First-principles data

[PBEsol ΔSCF on r2SCAN+rVV10 geometries] amorphous Al2O3 with 7.2 OH groups/nm², surface Al atom (bonded to 5 O, and to O of the adsorbate; 2.0 Å below the adsorbate-free surface's top heavy atom) beside intact adsorbed Ti(OiPr)4, coverage 0.45 per nm² (remark: its lab check passed, but had no case like this; one small patch, and a learned potential made the glass; the surface is metastable, as it has a lower form; its calibration, in a metal, may not carry over; a bond of the surface opens): Al 2p3/2 binding energy (referenced to the vacuum level of the adsorbate-free surface, calibrated to one measured line) = 79.50 eV
[HISS] antiferrodistortive SrTiO3, substitutional Cd on the Ti site (CdTi), net spin 0 μB at charge 0 and 1 μB at charge -1 (remark: one charge is never the lowest (negative U); one vibration describes it poorly; depends on the cell's size; may include a distortion of the host itself; such barriers missed their lab check, and real ones can be far lower): electron capture barrier Eb (classical, CCD, initial charge state q = 0) = 0.31 eV
[DFT (r2SCAN)] amorphous In-Ga-Zn-O (In:Ga:Zn = 1:3:6), O atom (bonded to 2 Ga and 1 Zn; to 1 In, 2 Ga and 1 Zn without the defect; 1.61 Å from the defect) at interstitial H (charge +1; as a hydroxyl; nearest metals Zn at 2.4 Å, Zn at 2.4 Å, Zn at 2.5 Å, Ga at 2.6 Å and Zn at 2.6 Å) (remark: not checked against measurements; a learned potential made the glass; without the cell's charged background, about 0.2 eV higher per unit of positive charge; with the core hole its sign may differ): O 1s binding energy shift without final-state effects, relative to the O average in the defect-free film = 0.30 eV, initial-state oxygen 1s core-electron binding energy minus that of the same atom without the defect = 0.32 eV
[rev-vdW-DF2] subsurface interstitial Si under the Rh(110) surface, 1.6 Si atoms/nm², most stable site 2.15 to 4.3 Å deep (remark: metastable, as a structure with a displaced host atom lies over 1 eV lower): maximal displacement magnitude among host atoms = 0.45 Å, energy cost of distorting the host lattice = 3.31 eV
[r2SCAN+rVV10] α-In2Se3-type monolayer of AlInSeTe2 with Te-Al-Se-In-Te stacking from the bottom, the polar form is the one with its fourfold metal below, in a form with sixfold metals and the middle anion centred (AbCaB), on the polar form's lattice (remark: not checked against measurements): energy relative to the polar phase = 671.08 meV per 5-atom cell
[r2SCAN with semicore states] amorphous In-Ga-Zn-O (In:Ga:Zn = 4:1:1), O atom (bonded to 3 In and 1 Zn at 2.04 to 2.36 Å), defect-free, quenched sample 6 (remark: such values missed their lab check; a learned potential made the glass): ¹⁷O C_Q = 3.44 MHz
[r2SCAN+rVV10] a single Ag adatom on monolayer h-BN under 3% of biaxial tension: nearest-neighbor B distance at the saddle point of the minimum-barrier hop = 2.70 Å, adatom z coordinate at the saddle point of the easiest hop, with the clean surface's topmost atom at z = 0 = 2.68 Å, net Bader charge at the saddle point of the lowest-energy hopping path = 0.01 e, unsigned Hirshfeld spin moment of the adatom in the transition state for the easiest hop = 0.84 μ_B
[RPBE//rev-vdW-DF2] reaction NiO(tmeda)* → Ni(tmeda)* + O* on Ni(111), tmeda: tetramethylethylenediamine (remark: the saddle has no imaginary mode on a rigid slab): transition-state energy relative to the adsorbed reactant = 0.02 eV
[r2SCAN+rVV10] wurtzite-phase Al0.75Y0.25N (0001) layer between two grounded Hf (0001) contacts, 8 cation planes thick, ordered alloy with zigzag chains of the rarer cation, hcp Hf strained to fit the film, single domain, planes counted from the interface that the polarization points away from (remark: not checked against measurements; the electrode is strained by up to 5.0%; an interface reacted): polar cation–anion off-centring along the film normal in cation layer 1 = 2.23 Å, polar cation–anion off-centring along the film normal in cation layer 2 = 0.59 Å, polar cation–anion off-centring along the film normal in cation layer 3 = 0.58 Å, polar cation–anion off-centring along the film normal in cation layer 4 = 0.58 Å, polar cation–anion off-centring along the film normal in cation layer 5 = 0.58 Å, polar cation–anion off-centring along the film normal in cation layer 6 = 0.59 Å
[DFT (r2SCAN)] amorphous In-Ga-Zn oxide (In:Ga:Zn = 2:3:1), O atom (bonded to 2 In, 1 Ga and 1 Zn; 3.90 Å from the defect) at interstitial H (charge -1; as a hydroxyl; nearest metals In at 2.6 Å, Ga at 2.8 Å, In at 2.9 Å, Ga at 3.0 Å and In at 3.1 Å) (remark: not checked against measurements; a learned potential made the glass; metals trap two of the electrons, and in HSE06 such forms are almost never as stable as charge +1; includes a lasting rearrangement of the glass; without the cell's charged background, about 0.2 eV higher per unit of positive charge; with the core hole its sign may differ): O 1s binding energy shift without final-state effects, relative to the O average in the defect-free film = 0.08 eV, initial-state oxygen 1s core-electron binding energy minus that of the same atom without the defect = 0.22 eV
[optB86b-vdW on r2SCAN geometries] Au (space group Fm-3m, #225), vacancy-mediated La diffusion, on Au's site, paired with a vacancy of Au (remark: not checked against measurements): barrier to long-range 3D migration = 0.40 eV, highest transition-state energy among the impurity hops, referenced to the ground-state impurity–vacancy complex = 0.19 eV, binding energy of the solute–vacancy pair (positive values mean binding) = 0.34 eV
[DD-PBE0 on HSE06 geometries] monoclinic ZrO2 (space group P21/c, #14), substitutional Ge on the Zr site next to substitutional Ge on the Zr site (GeZr–GeZr), charge +1, spin 1/2, about Ci symmetry, nucleus: Ge with 5 O at 1.82 to 1.96 Å, part of the defect, 1.85 Å from the atom with the most spin, mean of 2 alike (remark: the sign means little, as η is near 1): ⁷³Ge quadrupolar coupling constant = 23.5 MHz